Calculated properties

gas-phase ion-pair formation e⁻ + MoCl3(PMe3) → MoCl2(PMe3)⁺ + Cl⁻ + e⁻ by PBE0-D3(BJ)//ωB97X-D3(BJ) (remark: not checked against measurements; a ground state's spin is unsure) -> reaction threshold energy from thermochemistry at 0 K 6.88 eV
hydrogenated amorphous silicon carbonitride (SiCN:H) with 39% H (modelled as Si36N22C28H54), one H2O molecule by rev-vdW-DF2 on r2SCAN+rVV10 geometries (remark: not checked against measurements; the glass is a bond-switching model; for the intact gas, which may also react with the glass) -> binding energy at the deepest site in the host (free gas as zero, negative if bound, median across 5 cells) -0.54 eV
interstitial H near the interface of monoclinic HfO2(001) on amorphous SiO2, 0.5 Å into the amorphous SiO2 from interface 2, bonded to 1 O at charge +1, bonded to 2 Hf at charge -1 by r2SCAN meta-GGA (remark: one site in one model; the same calculation in HSE06 missed its lab check) -> thermodynamic transition level ε(+1/-1) referenced to the valence band maximum of monoclinic HfO2 3.35 eV
the aqueous cleavage of the Si-H bond of SiH(GeH3)F-H (a cluster model of SiGe) by F⁻, 3 further explicit waters, etchant at 1 mol/L, associative path by r2SCAN-D4/SMD//B3LYP-D4 (remark: this method missed its lab check; no saddle was found, so a constrained structure stands in for it; in ωB97M-V/SMD it lies below a neighboring minimum, so is no barrier from that side) -> ΔG of TS1 for Si-F bond formation at 25 °C with respect to the separate reactants 29.5 kJ mol⁻¹
acac adsorbed on Ir(211), acac: acetylacetonate by r2SCAN+rVV10//rev-vdW-DF2 (remark: the same calculation in rev-vdW-DF2 missed its lab check) -> formation energy taking CH4(g), H2O(g) and H2(g) as reference states 3.51 eV
α-AlF3(01-12) at the pentacoordinated surface site, reaction Al(NH2)* + 2 F* → Al vacancy + AlF2(NH2)(g) at a top Al atom (originally bonded to 5 F), 1.92 nm^2 surface supercell by HSE06-D3(BJ)//r2SCAN+rVV10 (remark: not checked against measurements) -> desorption energy (E_des) of the etch product 5.65 eV
NiAl (space group Pm-3m), H at an interstitial site (H_i), lowest-energy site, H coordinated by 2 Ni by r2SCAN meta-GGA -> lowest of the three local vibrational mode energies of H (host atoms fixed) 83 meV, H LVM energy (middle of 3 modes, fixed host) 83 meV, vibrational quantum hν of H in a rigid host (stiffest of three modes) 218 meV
I-loss channel forming MnI2⁻ in DEA to gaseous MnI3 by r2SCAN-D4//ωB97X-D3(BJ) (remark: not checked against measurements) -> reaction threshold energy from thermochemistry at 0 K -0.48 eV